DFT results

With DFT-HSE06, we obtain for Ge on Zr's site next to La on Zr's site in monoclinic ZrO2 (space group P21/c) (charge 0, spin 1/2, about C1 symmetry, nucleus: O with 3 Zr at 2.06 to 2.14 Å, 2.7 Å from the atom with the most spin) (remark: a lower, rearranged state exists) an a$_{iso}$(¹⁷O) of -4.87 MHz, a ¹⁷O anisotropic hfi parameter (A∥ − a)/2 of -3.72 MHz, a ¹⁷O C$_Q$ of -0.60 MHz, an asymmetry parameter η of 0.48, a net spin within the atom's Voronoi cell of 0.020 electrons and a l = 0 projected spin population in the atom's PAW sphere of 0.001 electrons.

With collision-limit rate theory on ωB97M-V//ωB97X-D3(BJ), we obtain for the gas-phase ligand exchange Ta(CH3)4Cl + Al(CH3)3 → Ta(CH3)5 + Al(CH3)2Cl (remark: not checked against measurements; no saddle was found, and the real rate may be far lower) a log10 of the upper-bound bimolecular rate constant in cm³/(molecule·s) at 100 °C (high-pressure limit) of -11.8, a log10 of the upper-bound bimolecular rate constant in cm³/(molecule·s) at 200 °C (high-pressure limit) of -11.2, a log10 of the upper-bound bimolecular rate constant in cm³/(molecule·s) at 300 °C (high-pressure limit) of -10.8 and a log10 of the upper-bound bimolecular rate constant in cm³/(molecule·s) at 400 °C (high-pressure limit) of -10.5.

Calculations on Tc on Ga's site in InGaZnO4 (space group P2/m) (Ga and Zn ordered in rows, charge 0, spin 2, about Cs symmetry, nucleus: O with 2 Zn at 1.94 to 1.95 Å, 1 Ga at 2.02 Å and 1 Tc at 2.20 Å, 2.2 Å from the atom with the most spin) with r²SCAN on HSE06 geometries (remark: in a test radical the isotropic part was over 25% off the all-electron value) yield an a$_{iso}$(¹⁷O) of -26.2 MHz and a ¹⁷O anisotropic hfi parameter (A∥ − a)/2 of -2.65 MHz.

With PBEsol ΔSCF on r²SCAN+rVV10 geometries, we obtain for a C atom (in a molecule with no bond to the surface; bonded to 3 H and Si; one of 6 alike) of intact adsorbed SiMe3(NHSiMe3) on bare Ir(111) slab (coverage 0.98 × 10¹⁴ cm⁻²) (remark: its lab check passed, but had no case like this; at best metastable, as a reacted form is lower; the hole is probably overscreened in this small cell) a C 1s binding energy (referenced to the Fermi level, calibrated to one measured line) of 283.79 eV.

With DFT-r2SCAN, we obtain for a vacancy–lithium defect pair (V$_{\mathrm{N}}$–Li$_{\mathrm{Ga}}$) in GaN (defect charge of -1) (remark: such values missed their lab check) a N 1s ΔBE (initial state, defective minus perfect crystal, 3-atom average at 2.4 Å from the defect center) of -1.41 eV, a N 1s ΔBE (initial state, defective minus perfect crystal, 5-atom average at 3.3 Å from the defect center) of -0.21 eV and an initial-state chemical shift of the nitrogen 1s binding energy for one atom 4.1 Å from the centre of the defect, referenced to the perfect lattice of -0.48 eV.

With ωB97M-V/SMD//B3LYP-D4, we obtain for Ge-Si bond oxidation by H$_2$O$_2$ + HF in water (SiGe, cluster model Ge(SiH$_3$)$_2$(OH)-SiH$_3$) (1 mol dm⁻³ preassociated etchant, 3 further water molecules treated explicitly, oxidation in more than one elementary step) (remark: this method missed its lab check; ωB97M-V's barriers for Ge and SiGe are far above those from measured etch rates) a gas-phase electronic term ΔE‡_gas of the Gibbs energy of activation at 25 °C of -8.9 kJ mol⁻¹, a continuum solvation contribution to the Gibbs energy of activation at 25 °C of 27.6 kJ mol⁻¹, a zero-point component ΔE$_{ZPE}$ of the Gibbs activation energy at 25 °C of 3.7 kJ mol⁻¹, a thermal enthalpy term in the activation free energy at 25 °C of 4.3 kJ mol⁻¹ and an entropic contribution (−TΔS‡) to the Gibbs free energy of activation at 25 °C of 44.7 kJ mol⁻¹.

Calculations on Cu(P(CH3)3)(acac) adsorbed on Al-terminated θ-CuAl2(001) precovered with 21.9 Cu per nm² (1.83 nm² cell, acac: acetylacetonate) with rev-vdW-DF2 (remark: the surface itself rearranges; a bond is so stretched that an adsorbate may be little more than its pieces; the layer rearranges into a lower form than its reference; an adsorbed state may be short-lived; it may split as it lands; the layer is metastable) yield a C–P bond length in the adsorbate of 1.83 Å.

Calculations on a Si vacancy with added 2 H near the interface of SiO2 on the polar faces of 4H-SiC (at a depth of 0.7 Å in 4H-SiC, measured from interface 1 between its Si face (0001) and SiO$_2$) with DFT-HSE06 (remark: one site in one model; not checked against measurements) yield an energy required to remove 2 H as free atoms, with the charge staying at -2 of 8.61 eV and a binding energy (positive if bound) relative to 2 free H atoms (Fermi level at the CBM of 4H-SiC) of 8.31 eV.

Calculations on a surface O atom (bonded to Si, and to Zr of the adsorbate; 0.4 Å below the adsorbate-free surface's top heavy atom) beside the adsorbed product of the step O-Zr(NMe2)3* + O → O-Zr(NMe2)2(NMeCH2)* + OH (earlier: Zr(NMe2)4 binds at O-H and loses NMe2 as HNMe2) on α-cristobalite SiO2(101) with 4.9 single silanols per nm² (coverage 0.61 per nm²) with r²SCAN on r²SCAN+rVV10 geometries (remark: the product may have lower forms) yield a ground-state Bader charge of O of -1.50 e and a Bader charge of O with the core hole (hole charge included) of -0.85 e.

Calculations on a Hf atom (bonded to 6 O at 2.00 to 2.14 Å; 2.3 Å from the defect's centre; 4.2 Å into the monoclinic HfO2 from the interface) at an O vacancy (charge +2; 2.5 Å into the monoclinic HfO2 from the interface) in a stack of m-HfO$_2$(001)/a-SiO$_2$ heterostructure with PBEsol ΔSCF on HSE06 geometries (remark: atoms' shifts narrowly missed their lab check; one small model of the interface; the frozen core made Hf's shifts 21% too large in test molecules) yield a Hf 4f binding energy shift with respect to the same atom without the defect of 0.27 eV, a contribution of initial-state effects to the hafnium 4f XPS shift compared with the same atom without the defect of 0.23 eV and a final-state relaxation contribution to the Hf 4f BE shift vs. the same atom with no defect of 0.04 eV.

Calculations on Sr-substituted rocksalt CaO (1 Sr_Ca per 16-f.u. cell) (Im-3m, σ$_{ij}$ = 0, pseudocubic a$_{pc}$ ≤ b$_{pc}$ ≤ c$_{pc}$) with PBEsol on r²SCAN+rVV10 geometries (remark: not checked against measurements) yield a site-averaged aa component of the O Born effective charge tensor of -2.36 e, a mean O BEC along b of -2.36 e and a mean Born effective charge Z*$_{cc}$ of O of -2.36 e.

Calculations on an O atom (bonded to 1 In and 2 Ga at 1.82 to 2.09 Å) in amorphous ternary oxide containing indium and gallium in a mole ratio of 1 to 5 (quenched, defect-free, sample ID 6) with HSE06 on r²SCAN geometries (remark: such values missed their lab check; a learned potential made the glass) yield a ¹⁷O quadrupolar coupling constant C_Q of 6.21 MHz.

Calculations on the surface reaction cyclo[CH(SiCl$_3$)CHCHCHCH]* -> cyclo[CH(SiCl$_2$)CHCHCHCH]* + Cl* on the (110) face of tetragonal MoSi$_2$, Mo/Si-terminated with optB88-vdW//rev-vdW-DF2 (remark: not checked against measurements) yield a ΔE$_r$ (each adsorbed species calculated separately) of -1.45 eV.

With DFT-r2SCAN, we obtain for La migration by the vacancy mechanism in Au (space group Fm-3m) (on Au's site, paired with a vacancy of Au) a Q$_{Bader}$(La), lowest-energy state of 1.71 e, a local magnetic moment on La in the most stable configuration of 0 μB, a defect relaxation volume in the ground state of 9.6 Å³ and a shortest La-Au distance in the lowest-energy state of 2.95 Å.

Calculations on a surface N atom (bonded to H and 2 Si; 0.3 Å below the adsorbate-free surface's top heavy atom) beside reacted AsH3 (split into AsH (on N and Si), H (on Si) and H (on N)) on clean (0001) surface of β-Si$_3$N$_4$ (coverage 0.67 × 10¹⁴ cm⁻²) with r²SCAN on r²SCAN+rVV10 geometries (remark: the surface is metastable, as it has a lower form; other products may be lower) yield a ground-state Bader charge of N of -1.97 e and a Bader charge of N with the core hole (hole charge included) of -1.54 e.

With PBEsol on r²SCAN+rVV10 geometries, we obtain for a shorted capacitor of polar (Pca21) Hf0.5Zr0.5O2 (001) between O-ended IrO2(100) electrodes (8 cation planes thick, ordered alloy, rutile IrO2 strained to fit the film, abrupt single-domain model, polarization counted from cubic fluorite, with 1/2 O removed and 1/2 F added for each outermost cation at its top interface, polarized away from the top interface) (remark: not checked against measurements) an out-of-plane electric field E$_z$ inside the film (negative if antiparallel to P) of -6.3 MV/cm.

With r²SCAN+rVV10, we obtain for a surface Mo atom (bonded to 2 O and 10 Mo, and to O of the adsorbate; 1.0 Å below the adsorbate-free surface's top heavy atom) beside reacted Ti(OiPr)4 (split into C9H21O3Ti (on Mo and O) and C3H7O (on Mo)) on p(2×1)-O/Mo(110) (0.5 ML, threefold hollow) (coverage 0.55 × 10¹⁴ cm⁻²) (remark: other products may be lower) a minimum Mo–O bond length of 2.04 Å, a maximum bond distance r$_{max}$(Mo–O) of 2.23 Å, a shortest Mo–Mo bond of 2.68 Å, a largest bond length d(Mo–Mo) of 3.20 Å and a Mo–O(ads) bond length of 2.22 Å.

Calculations on interstitial F near the interface of amorphous HfO2 on amorphous InGaZn4O7 (6.1 Å into the amorphous InGaZn4O7 from interface 1, bonded to 1 In + 1 Zn at charge -1, Fermi level at the VBM of amorphous InGaZn4O7, against F2 molecules) with HISS (remark: one site in one model; not checked against measurements) yield a ΔE$_f$, charge state -1 of 0.19 eV.

Calculations on the reaction Hf(cyclo[CCHCHCHCH])(N(CH3)2)3* → Hf(N(CH3)2)3* + cyclo[CCHCHCHCH]* on Hf/N-terminated HfN(100) with harmonic transition-state theory on r²SCAN+rVV10//rev-vdW-DF2 (remark: the same calculation in rev-vdW-DF2 missed its lab check on barriers; no saddle was found on the path) yield a log10 of the site-normalized backward rate constant in s⁻¹ at unit coverages, 300 °C of 12.6.

Calculations on a nitrogen–nitrogen defect pair (N$_{\mathrm{O}}$–N$_{\mathrm{O}}$) in A-La$_2$O$_3$ (charge +3, spin 1/2, on the O site with 4 La at a mean 2.39 Å and the O site with 4 La at a mean 2.39 Å, about Ci symmetry, nucleus: O with 6 La at 2.55 to 2.92 Å, 3.29 Å from the atom with the most spin, mean of 4 alike) with PBEsol on HSE06 geometries yield an a$_{iso}$(¹⁷O) of -1.16 MHz, a ¹⁷O anisotropic hfi parameter (A∥ − a)/2 of -1.63 MHz, a ¹⁷O C$_Q$ of -0.84 MHz and a net spin within the atom's Voronoi cell of 0.012 electrons.

Calculations on cobalt-vacancy-assisted migration of cobalt-site gold in hcp Co (space group P6$_3$/mmc) (path: the lowest for long-range travel) with RPBE (remark: a rival form or path lies close; this method missed its lab check) yield an E$_m$(ΔV/V$_0$ = -1.5%, hydrostatic strain) of 1.007 eV, an E$_m$(ΔV/V$_0$ = +1.5%, hydrostatic strain) of 0.937 eV, a migration barrier E$_m$ (ε$_{biaxial}$ = -2%, (001) plane) of 1.009 eV, a migration barrier E$_m$ (ε$_{biaxial}$ = +2%, (001) plane) of 0.913 eV, an activation energy for migration in the most favorable orientation, uniaxially stressed along [100] to -1% strain of 0.931 eV and an activation energy for migration in the most favorable orientation, uniaxially stressed along [100] to +1% strain of 0.932 eV.

With DD-PBE0 on HSE06 geometries, we obtain for a scandium–arsenic defect pair (Sc$_{\mathrm{Si}}$–As$_{\mathrm{Si}}$) in 4H-SiC (space group P6$_3$mc) (4H polytype, charge +1, spin 1/2, on the hexagonal site of Si and the quasi-cubic site of Si, about Cs symmetry, nucleus: Si with 4 C at 1.86 to 1.88 Å, 1.86 Å from the atom with the most spin, mean of 2 alike) (remark: the isotropic part lacks core polarization) an isotropic hyperfine interaction with the ²⁹Si nucleus of 25.3 MHz and a silicon-29 dipolar hyperfine coupling constant (A∥ − A$_{iso}$)/2 of 0.65 MHz.

Calculations on one Kr atom in HfAl$_2$O$_5$ with an amorphous structure (at one cell's bottleneck, in a ring of 1 Al, 4 Hf and 5 O atoms, centred 1.61 Å from the nearest atom of the undisturbed glass, closest contact Kr to Al 2.43 Å) with r²SCAN on r²SCAN+rVV10 geometries (remark: not checked against measurements; a learned potential made the glass; bonds of the glass change; a lower path may be missing) yield an activation energy of permeability (peak of the lowest-barrier path across the glass, gas-phase reference) of 8.00 eV and a diffusion barrier (highest point on the lowest-barrier path through the glass, relative to the lowest-energy site) of 5.88 eV.

With PW6B95-D3(BJ)//ωB97X-D3(BJ), we obtain for the gas-phase oxidative addition of CH$_3$OH to Ir(Me-amd)(CO) to give IrH(Me-amd)(CH$_3$O)(CO) (Me-amd: N,N'-dimethylacetamidinate) (remark: the same calculation in ωB97M-V missed its lab check on activation energies) a H(TS) − H(separated reactants) at 298 K on the singlet (S = 0) surface of -40.3 kJ mol⁻¹.

With DFT-r2SCAN, we obtain for a perfect crystal of hcp Ru (pulled normal to (20-21) at 0 K with the lateral lattice held and no shear, in its smallest cell, which allows no slip, tension positive) a normal traction at 18% strain of 49.1 GPa, a normal traction at 19.5% strain of 49.3 GPa, a normal traction at 20.25% strain of 49.2 GPa, a normal traction at 21% strain of 49.0 GPa, a normal traction at 24% strain of 47.3 GPa and a normal traction at 27% strain of 44.6 GPa.

Calculations on a single Nb adatom at an A step (with a square microfacet) of Re(0001) with DFT-PBEsol (remark: the same calculation in r2SCAN+rVV10 missed its lab check on metal adatoms) yield an E$_{ad}$ at the lower side of the step edge (isolated-atom reference, negative = stable) of -8.284 eV.

With r²SCAN+rVV10 with HSE06 band edges, we obtain for bromine at the antimony position in tetragonal ordered AlSb$_{0.5}$As$_{0.5}$ (space group P-4m2) (ordered alloy) (remark: spin-orbit coupling matters here, and is left out) a (2+/0) defect level above the top of the valence band of 0.81 eV and a (2+/0) defect level below the bottom of the conduction band of 0.52 eV.

Calculations on an ordered monolayer of the amine C6H7N (R-NH2 → RNH2*, R = phenyl) on pristine ZrN(100) (surface density 3.82 molecules per nm², 2 in each cell) with r²SCAN+rVV10 on rev-vdW-DF2 geometries (remark: not checked against measurements) yield a reaction energy per molecule relative to the uncoated surface and gas-phase molecules (negative = favorable) of -1.37 eV and a WF of the uncoated surface of 2.29 eV.

Calculations on N$_2$H$_4$(ads) → NH$_2$NH(ads) + H(ads) on the Pt(111) surface with optB88-vdW//rev-vdW-DF2 (remark: not checked against measurements) yield a ΔE$_r$ (each adsorbed species calculated separately) of 0.11 eV.

With LAK on r²SCAN geometries, we obtain for an In atom (bonded to 4 O; 3.61 Å from the defect) at an O vacancy with one H 2.1 Å away (charge -1; as H on metal; the missing O was bonded to 3 In and 1 Zn; the metals nearest to the vacant site are Zn at 1.7 Å, In at 1.7 Å, In at 2.1 Å, In at 2.6 Å and Zn at 3.6 Å) in amorphous In-Ga-Zn oxide (In:Ga:Zn = 2:1:2) (remark: such values missed their lab check, which had only other elements; a learned potential made the glass; it may ionize in a larger cell; metals trap two of the electrons, and in HSE06 such forms are almost never as stable as charge +1) a C_Q (e²qQ/h) of ¹¹⁵In of -276 MHz.

With DD-PBE0 + transition-state theory with r²SCAN prefactors, we obtain for O-site vacancy in 1:2 Ga:Zn amorphous oxide (cation atomic ratio) (S7 (156-atom structural model)) (remark: a learned potential made the glass; not checked against measurements; corrected for the glass's own relaxation) a log D$_0$ (base 10, D$_0$ in cm²/s) from the Arrhenius relation D = D$_0$ exp(-E$_a$/kT), q = +2, 100 to 400 °C of -0.4.

With r²SCAN+rVV10, we obtain for an N atom (bonded to 2 C and Sn; N-C 1.44 to 1.45 Å, N-Sn 2.03 Å; one of 2 alike) of intact adsorbed Sn(NMe2)4 on clean TiN(100) surface (coverage 0.86 × 10¹⁴ cm⁻²) (remark: at best metastable, as a reacted form is lower) a height along the surface normal, measured from the adsorbate-free slab's topmost heavy atom of 3.9 Å.